Simulation summary

Within DFT-r2SCAN, Mg_Ti in Ti6PdSb [Pm-3] (4.17% Mg) is found to have a cell length a of 5.133 Å, a ⟨dNN⟩ (dopant site, 14-fold coordination) of 3.006 Å and a ΔV_atom/V_atom of 0.711 %.
Within DFT-PBEsol, Co3Zn [P4/mmm] is found to have a cell length a of 2.520 Å and a c lattice constant of 6.906 Å.
Within DFT-r2SCAN, K_Cs in Cs2AgAuTe2 [P-6m2] (1 in 8) is found to have a cell length a of 4.790 Å, a c lattice constant of 11.11 Å, a ⟨dNN⟩ (dopant site, 12-fold coordination) of 3.877 Å and a ΔV_atom/V_atom of -1.498 %.
Within DFT-PBEsol, Zn_As in Y6MnAs2 [P31m] (1 in 6) is found to have a cell length a of 7.726 Å, a c lattice constant of 4.206 Å, a ⟨dNN⟩ (dopant site, 9-fold coordination) of 3.085 Å and a ΔV_atom/V_atom of 0.687 %.